Compound; Space group; Case; Method; Remark; Result
F6FeRb; R-3; -; DFT-r2SCAN; -; "single-crystal elastic constant C44 4.89 GPa; max. atomic spin moment m_s 2.508 μB; Poisson's ratio from the Hill-averaged bulk and shear moduli 0.282; speed of sound (longitudinal, polycrystalline) 2.957 km/s; shear sound speed (polycrystalline) 1.629 km/s; Debye temperature from elastic constants 221.4 K"
BaHfO8Sb2; C2/m; at the lattice parameters of BaHfAs2O8; DFT-PBEsol; -; theoretical electronic band gap 2.23 eV
AsGaIn2P2; Cm; -; DFT-PBEsol; -; harmonic average of the effective mass of holes over crystal directions 0.083 m₀
C12H24As2Te2; P-1; -; r2SCAN+D4; doubtful: it includes the strain energy of another functional's geometry; formation enthalpy -0.04 eV per atom